crystal & symmetry & method & 400–700 nm absorption cross section per volume of a sphere in water in the small-particle limit [μm²/μm³] & 700–1350 nm absorption cross section per volume of a sphere in water in the small-particle limit [μm²/μm³] \\
\hline
Cs2HgGaI3 & Immm & r²SCAN+rVV10 & 8.8 & 10 \\
ThIr5 & No. 191 & r2SCAN & 13 & 2.7 \\